Computed values

PET-OMat-S (machine-learned potential) predicts that CoCu2Al (P4mm) has a C44 of 103.6 GPa and a Poisson's ratio from the Hill-averaged bulk and shear moduli of 0.363.

PET-OMAD-S (machine-learned potential) predicts that WSi3O8 (C2) has an average volume per atom of 16.3 Å³/atom.